[r2SCAN] ScInGa2O6 (R3), Pb substituting for In (PbIn), sublattice concentration 1/4: total spin moment per cell = 1 μB, maximum local spin moment = 0.210 μB
[PBEsol] Sn2Si2S2TeSe5, two-dimensional crystal (remark: doubtful): WF = 5.4 eV
[LDA] Cd3SSeTe(010) slab (Cm), 8.8 Å thick layer (remark: doubtful: it includes the strain energy of another functional's geometry): specific surface energy = 0.4 J/m²
[MACE-MPA-0+D3(BJ) (machine-learned potential)] HfPtS4 (C2/m), neutral Hf vacancy (VHf), 36-atom supercell, referenced to the pure elements: defect formation energy = 6.0 eV
[PBE] In2Ga3N5 (R3m), neutral N vacancy (site 5 of 5), 30-atom cell (remark: doubtful): total spin moment per cell = 0.095 μB, maximum local spin moment = 0.038 μB
[PBEsol] cadmium metavanadate (CdV2O6) (C2/m), (010) slab, 3.6 Å thick layer: calculated smallest valence-to-conduction band gap at the same k-point = 2.500 eV
[LDA] CuAl2-type iron distannide(101) slab, 8.1 Å thick layer (remark: not the ground state; doubtful: it includes the strain energy of another functional's geometry): specific surface energy = 1.1 J/m²
[PBE] Sc2SeTe2, two-dimensional crystal (remark: doubtful): electron affinity = 4.8 eV